DFT results

Within GGA-PBEsol, the Ti_Ga^× defect in TiRhPdGa (space group I-4m2) (32-atom supercell) (remark: doubtful: the average over energy may be far from the value at the Fermi level itself, and can even change the other way) is found to have a density of states within about 0.4 eV of the Fermi level of 0.560 states/eV per atom. The As_Al defect in nickel aluminate spinel (As doping level: 25%) was studied in r2SCAN+rVV10, where its density of states within about 0.4 eV of the Fermi level equals 0.159 states/eV per atom, its spin polarisation near the Fermi level equals -93.37 %, its net spin moment of the cell equals 4 μB and its largest spin moment on one atom equals 1.643 μB. Within HSE, the As_Al defect in L21 Co2FeAl (1 of 8 replaced) is found to have a density of states within about 0.4 eV of the Fermi level of 0.206 states/eV per atom, a spin polarisation near the Fermi level of 30.33 %, a net spin moment of the cell of 42 μB and a largest spin moment on one atom of 3.193 μB. Within GGA-PBEsol, a neutral Hf-on-Ir antisite in HfIr3B4 (space group P63/m) (32-atom cell) is found to have a density of states within about 0.4 eV of the Fermi level of 0.272 states/eV per atom. Ta2CoIrGe2 (space group Pmc2_1) was studied in r²SCAN, where its density of states within about 0.4 eV of the Fermi level equals 0.387 states/eV per atom and its energy of mixing from TaCoGe and TaIrGe in the Pnma structure equals -2.578 meV/atom. Within r²SCAN, Li substituting for Cu (4-fold site) in Ba2MgCu3Sb4 (space group C222) (1 in 9) is found to have a density of states within about 0.4 eV of the Fermi level of 0.129 states/eV per atom. The C_i^× defect in TaIr7 (space group Fm-3m) (32-atom supercell) was studied in GGA-PBEsol, where its density of states within about 0.4 eV of the Fermi level equals 0.696 states/eV per atom. Within GGA-PBEsol, Pt substituting for Ru in Nb4VRu (space group P4/mmm) (1 in 4) is found to have a density of states within about 0.4 eV of the Fermi level of 0.946 states/eV per atom. Hf3WAl8 (space group Cm) was studied in optB88-vdW, where its density of states within about 0.4 eV of the Fermi level equals 0.476 states/eV per atom. Within MS-B86bl, HfZrTaS6 (space group P312) is found to have a density of states within about 0.4 eV of the Fermi level of 0.394 states/eV per atom. The V_Pd^× defect (site 2 of 3) in LaPd6Cu6 (space group C2/m) (26-atom supercell) was studied in HSE12s, where its density of states within about 0.4 eV of the Fermi level equals 0.230 states/eV per atom. The Zn_In defect (next to 12 Cu, 3 Hf and 1 In) in HfCu8In3 (space group Cm) (1 of 9 replaced) was studied in r2SCAN+SOC, where its density of states within about 0.4 eV of the Fermi level equals 0.232 states/eV per atom. The Se_Sb defect in AuSnSb (space group P2_13) (1 of 8 replaced) was studied in DFT-LDA, where its density of states within about 0.4 eV of the Fermi level equals 0.401 states/eV per atom. HfV3 (space group Fm-3m) was studied in r²SCAN, where its density of states within about 0.4 eV of the Fermi level equals 1.636 states/eV per atom, its shear modulus (Hill average) equals 14.43 GPa, its Young's modulus (Hill average) equals 42.00 GPa, its Poisson's ratio (Hill average) equals 0.456 and its longitudinal speed of sound in a polycrystal equals 4.442 km/s. As substituting for Co in MnCo2Ge (space group Fm-3m) (12.5% As) was studied in r²SCAN, where its density of states within about 0.4 eV of the Fermi level equals 0.355 states/eV per atom, its spin polarisation near the Fermi level equals 19.72 %, its net spin moment of the cell equals 22.78 μB and its largest spin moment on one atom equals 3.521 μB. The S_P^× defect in Y6SnP2S3 (space group P-1) (36-atom supercell) was studied in GGA-PBEsol, where its density of states within about 0.4 eV of the Fermi level equals 0.331 states/eV per atom. Within GGA-PBEsol, Fe substituting for Cu in CoAg2Cu (space group Pmm2) (1 in 8) is found to have a density of states within about 0.4 eV of the Fermi level of 0.844 states/eV per atom, a spin polarisation near the Fermi level of -63.28 %, a net spin moment of the cell of 15.95 μB and a largest spin moment on one atom of 2.907 μB. The Zn_Ag defect in AgCu4AuSn2 (space group Amm2) (1 of 4 replaced) was studied in optPBE-vdW, where its density of states within about 0.4 eV of the Fermi level equals 0.265 states/eV per atom. The Au_Pt defect (next to 3 Al and 5 Ru) in Ru3Pt4NiAl4 (space group Cm) (1 of 12 replaced) was studied in TM, where its density of states within about 0.4 eV of the Fermi level equals 0.725 states/eV per atom. Within HSE, the Ag_Pt defect in BaPtSnGe2 (space group I4mm) (1 of 5 replaced) is found to have a density of states within about 0.4 eV of the Fermi level of 0.299 states/eV per atom. Within HSE, PdNi2InSb (space group P3m1) is found to have a density of states within about 0.4 eV of the Fermi level of 0.376 states/eV per atom. Within mBEEF, manganese aluminum (space group Pm-3m) is found to have a density of states within about 0.4 eV of the Fermi level of 0.507 states/eV per atom, a spin polarisation near the Fermi level of -46.35 % and a largest spin moment on one atom of 3.375 μB. Experiment gives MnAl (τ, P4/mmm) an ordered moment of 1.94 μB (for Mn). A neutral Zn vacancy in Pd5Au2Zn2 (space group C2/m) (36-atom cell) was studied in HSE, where its density of states within about 0.4 eV of the Fermi level equals 0.344 states/eV per atom. A neutral Rh vacancy (14-fold site) in TaRh5Ga4 (space group P4/mmm) (40-atom cell) was studied in r2SCAN+SOC, where its density of states within about 0.4 eV of the Fermi level equals 0.374 states/eV per atom.